According to optB88-vdW on rev-vdW-DF2 geometries, an ordered monolayer of the thiol C12H23F3S (R-SH → RS* + ½ H2, R = 12,12,12-trifluorododecyl) on bare Cu(100) (3.16 molecules per nm², 1 per cell) (remark: this kind of calculation missed its lab check; without the metal adatoms that real thiolates bind; such changes were mostly too negative; noisy by about 0.05 eV) has a change in work function on coating of -0.71 eV.